r²SCAN+rVV10 run on (100)-oriented silicon (2×1 surface, 1 NH2 + 1 H on each dimer, all NH2 on one side of the dimer row), etch step (*Si)2(*SiH)Si(NH2) + HCl(g) → (*Si)2SiCl(NH2) + *SiH2 (HCl breaking the Si-Si dimer bond), cell area 1.18 nm² finished: product Si-Cl bond length (new bond) = 2.11 Å, product Si-H bond length (new bond) = 1.48 Å
transition-state theory on rev-vdW-DF2//r²SCAN+rVV10 run on clean Pt(111), reaction HfCl4 → HfCl3* + Cl* at a full inhibitor layer of acetic acid (bound by AcOH → C2H3O2* + ½ H2; 7.2 per nm²), less one molecule per cell,, 1.67 nm² surface unit cell, gas-phase pressure of 10 Pa (remark: not checked against measurements; an inhibitor lifts off the surface, over an unknown barrier; includes a rearrangement of the surface; the inhibitors move aside, over an unknown barrier; with estimated vibrations) finished: base-10 logarithm of the reverse rate coefficient in s⁻¹ at 250 °C = 7.5, log10(r_fwd / s⁻¹) per site at 250 °C, reverse reaction neglected = 4.1
HSE06 at r²SCAN's lattice run on C (space group Fd-3m), Si on C's site next to interstitial C, charge -2, Cs symmetry, local vibrational mode: the 2nd highest of 2 finished: wave number within the harmonic approximation = 1662 cm-1
r2SCAN meta-GGA run on Mo (space group Im-3m), F-O pair (F off-centre on a vacant Mo site and interstitial O), 108-site supercell, 2.43 Å apart, sharing no host neighbours, F beside 5 Mo, O beside 5 Mo finished: shortest O-Mo interatomic distance = 2.03 Å
B3LYP-D4/C-PCM run on aqueous cleavage of the Sn-O bond of Sn(OH)3-OIn(OH)2(H2O) (a cluster model of an oxide of In, Ga, Zn or Sn, such as IGZO or ITO) by HF2⁻, 3 additional explicit H₂O, etchant at 1 mol L⁻¹, path starting with binding of the new group at the metal center (remark: this method missed its lab check; the metal has fewer neighbors than in many solids, so may react far more easily than its film; the metal may hold too few waters; ωB97M-V's barriers on metals are below measured ones; forms with a further bridge, which can be much lower, were left out) finished: increase in Gibbs energy at 25 °C across the pair of points setting the barrier in ωB97M-V = 53.8 kJ/mol
binary-encounter-Bethe (BEB) theory on Hartree-Fock orbitals with an ωB97M-V threshold run on gaseous 1-C4H8, name: 1-butene (remark: not checked against measurements) finished: E(σ_max) for electron-impact ionization = 74 eV
ωB97M-V//r²SCAN+rVV10 run on hydroxylated monoclinic-phase ZrO2 (001), bridging OH site density 7.5 per nm², reaction O-Hf(NMe2)3* + H2O → O-Hf(NMe2)2(OH)* + HNMe2 (co-reactant's ligand exchange; following O-H* + Hf(NMe2)4 → O-Hf(NMe2)3* + HNMe2; the grafted Hf is bonded to two O and one OH of the surface), 1.07 nm² supercell (remark: r2SCAN+rVV10 missed its lab check on barriers) finished: E_a from an intermediate = 0.25 eV, ΔE_TS with reactants at infinite separation as reference = -0.88 eV, reverse barrier relative to an intermediate state = 0.50 eV, energetic span of the reaction path, desorption included (largest rise from any state to a later one) = 1.11 eV
r2SCAN meta-GGA run on magnesium oxide MgO (space group Fm-3m, #225), nitrogen-hydrogen pair (N_O–H_i), charge 0, C3v symmetry, local vibrational mode: the 2nd highest of 2, a bend or wag of H across its bond to N, 2-fold degenerate finished: wave number within the harmonic approximation = 1201 cm-1, wavenumber ν̃ in the harmonic approximation for ²H on the defect's H site = 875 cm-1